Simulation summary

formula & space group & case & method & remark & theoretical E$_{gap}$ [eV] \\
\hline
(100) Ni$_7$Al surface & I4/mmm, no. 139 & 3.5 Å slab & PBEsol & - & 0.00 \\
CsRb$_7$As$_2$I$_2$ & Pm, no. 6 & - & PBEsol & - & 0.00 \\
Zr3S2Se4 & C2/m & sheet, 2 layers & r2SCAN+D3(BJ) & - & 0.86 \\
NbFeCoGa & F-43m, no. 216 & - & GAM & - & 0.00 \\
(001) YFeF$_6$ surface & Fm-3m, no. 225 & 4.1 Å slab & PBEsol & - & 0.44 \\
FeRhNi2 & I4/mmm & (100) surface, 7.1 Å film & HSE06 & - & 0.00 \\
(110) Ca$_5$PdAu$_4$ surface & P4/mmm, no. 123 & 5.0 Å slab & r2SCAN & - & 0.00 \\
BaSr$_8$Ca$_4$ & I4/m, no. 87 & - & r2SCAN & - & 0.00 \\
L12 HfIr$_3$ & - & - & HSE06 & - & 0.00 \\
Na2ScSbSe2S2 & P2/m & - & PBEsol & - & 1.12 \\
Sc6C2Bi3 & I4/mmm & (101) surface, 4.3 Å film & r2SCAN+SOC & - & 0.00 \\
(11-20) NiAgCu$_2$ surface & R-3m, no. 166 & 5.2 Å slab & PBEsol+DMFT & - & 0.00 \\
Mg$_2$Zn$_3$SSe$_4$ & Cm, no. 8 & - & HSE06 & - & 2.86 \\
MnB$_3$ & C2/m, no. 12 & - & HSEsol & - & 0.00 \\
(110) Fe$_3$Pt$_2$Ni$_5$ surface & P4/mmm, no. 123 & 7.3 Å slab & r2SCAN & - & 0.00 \\
(110) Zr$_3$Pd$_5$ surface & P4/mmm, no. 123 & 4.9 Å slab & HSE06 & - & 0.00 \\
Ta$_4$WC$_5$ & C2/m, no. 12 & - & PBEsol & - & 0.00 \\
MgLaPd2Ge2 & - & (10-10) film, about 8 Å thick (on the ordered crystal's own axes) & TM & - & 0.00 \\
(10-10) LiTl$_2$TiCl$_6$ surface & R-3, no. 148 & 6.0 Å slab & PBEsol & - & 0.00 \\
CsLaSnF$_6$ & P321, no. 150 & - & B3LYP & doubtful: the k-points may have missed a band edge, or a crossing of bands & 6.20 \\
CaGeO$_3$ & C2/c, no. 15 & - & HSE06 & - & 4.95 \\
HfZrS$_2$Te$_2$ & C2/m, no. 12 & atomically thin sheet, 1-layer slab & MS-PBEl & - & 0.00 \\
Sc3Mo4 & I4/mmm & (100) surface, 6.3 Å film & HSE06 & - & 0.00 \\
CsNaGeF6 & C2 & - & optB88-vdW & - & 5.93 \\
(100) MgHg$_2$Zn$_2$Te$_5$ surface & I-4m2, no. 119 & 6.7 Å slab & PBEsol+D3 & - & 1.24 \\
SnZn2Sb2 & I4cm & (100) surface, 4.2 Å film & HSE06 & - & 0.00 \\
WFePt2 & P4/mmm & - & HSE06 & - & 0.00 \\
(110) Zr$_6$N$_5$ surface & C2/m, no. 12 & 9.3 Å slab & HSE06 & - & 0.00 \\
Sc$_3$Au$_2$Cu & P4/mmm, no. 123 & - & r2SCAN+SOC & - & 0.00 \\
Co$_6$BGe$_2$ & P-62m, no. 189 & - & PBEsol+SOC & - & 0.00 \\
(101) Hf$_2$PdCu$_2$ surface & P4/mbm, no. 127 & 12.3 Å slab & HISS & - & 0.00 \\
(10-11) CaMg$_3$ surface & P6$_3$/mmc, no. 194 & 7.9 Å slab & HSE06 & - & 0.00 \\